KNaGa2Ti4O12 (P21/m), (001) surface by band alignment in G0W0 (on r2SCAN's bands) → ionisation energy by G0W0 at the most stable face 6.15 eV, electron affinity by G0W0 at the most stable face 0.78 eV
potassium bismuth telluride (KBiTe2) (#166) by HSE06 with spin-orbit coupling → excess of the least direct gap over the band gap by HSE06 with spin-orbit coupling 0.10 eV, narrowing of HSE06's band gap by spin-orbit coupling 0.84 eV
Sr6MgCu22 (Fm-3m) by r²SCAN → formation energy 0.0 eV/atom
Na6Cd4(O2)(SO4)6 (#143) by r²SCAN → density 3.93 g/cm³, cohesive energy 4.11 eV/atom
CsSbO3 (R-3) by derived from HSE06, and from the study of self-trapping (r2SCAN+rVV10, with the carrier's self-interaction removed) → calculated band gap less the depth of the self-trapped hole's level 1.62 eV
silver hafnium telluride (AgHf2Te2) (#139), (0 0 1) facet by r2SCAN+D4 → surface energy 0.2 J/m2
yttrium bismuth oxide (Y2BiO2) (#139) by r2SCAN+D4 → bulk modulus 78 GPa
iridium germanide (Ir2Ge3) (#194), (0001) facet, slab: large by RPBE → adsorption energy of O by RPBE 1.14 eV
potassium scandium selenide (KScSe2) (#194) by r²SCAN → volume 26 Å³/atom
double perovskite La2CoTiO6 by r2SCAN+U → formation energy -3.3 eV/atom
Sc4TaN5 (Immm), (010) surface by r²SCAN → surface energy 1.4 J/m2
Ni6Ge2Si (#189) by r²SCAN → formation energy -0.4 eV/atom